Q: What does PBE give for C2GeO6 (No. 5)?
A: The formation energy is -1.07 eV/atom.